First-principles data

WV2O6 (P42/mnm), (100) surface, 9.3 Å film by HSE12s (remark: doubtful: the run may have ended in a false, metastable or unconverged electronic or spin state) -> E_vac − E_CBM 6.3 eV
(010) monoclinic K5AuCl4 surface (C2/m), t_film = 6.7 Å by HISS+SOC -> E_vac − E_CBM 1.4 eV
HfTi2SiC4 (P3m1), (11-20) surface, 6.7 Å film by DFT (r2SCAN) -> E_vac − E_CBM 3.0 eV
(10-11) trigonal SrOs2O6 surface (P-31m), t_film = 6.8 Å by hybrid DFT (HSE06) -> E_vac − E_CBM 3.9 eV
(100) orthorhombic yttrium tantalate surface (Pmn21), t_film = 8.9 Å by DFT-PBEsol -> E_vac − E_CBM 2.2 eV
Mg2SeTe (R3m), (11-20) surface, 19.7 Å film by TASK -> E_vac − E_CBM 2.1 eV
Li2TeI6, ultrathin sheet by DFT (r2SCAN) -> E_vac − E_CBM 4.2 eV
(001) orthorhombic Ca2BN2Cl surface (Pnma), t_film = 9.0 Å by DFT (r2SCAN) -> E_vac − E_CBM 2.6 eV
(110) cubic CaYAuGe surface (F-43m), t_film = 5.0 Å by TASK -> E_vac − E_CBM 1.9 eV
(001) perovskite barium hafnium sulfide surface, t_film = 13.8 Å by SG4 -> E_vac − E_CBM 4.5 eV
(010) orthorhombic Cs2AgVS4 surface (Fddd), t_film = 13.9 Å by DFT-PBEsol -> E_vac − E_CBM 3.5 eV
rhombohedral MoSSe (R3m), ultrathin sheet, N = 2 layers by HISS (remark: doubtful) -> E_vac − E_CBM 3.6 eV
(11-20) rhombohedral K4CdBi2 surface (R-3m), t_film = 6.1 Å by hybrid DFT (HSE06) -> E_vac − E_CBM 1.9 eV
HgZn2SSe2 (Imm2), (010) surface, 4.0 Å film by HISS -> E_vac − E_CBM 3.4 eV
KTaO3 (C2/c), (110) surface, 7.8 Å film by vdW-DF -> E_vac − E_CBM 1.5 eV
InGaAsSb (Cm), (010) surface, 4.3 Å film by DFT (LDA) -> E_vac − E_CBM 3.9 eV